Calculated properties

transition-state theory on optB88-vdW//r²SCAN+rVV10 predicts that the reaction O-[C2H6ClSi]* + MoO2Cl2 → O-MoOCl2(O[C2H6ClSi])* at a full inhibitor layer of dichlorodimethylsilane (bound by SiMe2Cl2 + H* → SiC2H6Cl* + HCl; 2.8 per nm²) on amorphous SiO2 with 4.1 OH per nm² (1.45 nm² cell, gas at 10 Pa) (remark: not checked against measurements; one patch of a glass that a learned potential made; the slab has a lower form; with estimated vibrations) has a log10 of the rate constant from the adsorbed state in s⁻¹ at 400 °C of 0.3. transition-state theory on optB88-vdW//r²SCAN+rVV10 gives the reaction N-[C4H8O]* + Hf(NEtMe)4 → N-Hf(NEtMe)3* + [C4H8O]NEtMe* (Hf(NEtMe)4 = tetrakis(ethylmethylamido)hafnium) at a full inhibitor layer of butanal (bound by butanal → C4H8O*; 0.9 per nm²) on amorphous Si3N4 with surface densities of 4.3 NH2 and 4.3 NH per nm² (1.16 nm² cell, gas at 10 Pa) (remark: not checked against measurements; an unconfirmed saddle; crowded by its periodic images; its edge-sharing tetrahedra may be unusually reactive; one patch of a glass that a learned potential made; the slab has a lower form; with estimated vibrations) a log10 of the rate constant from the adsorbed state in s⁻¹ at 250 °C of -13.3.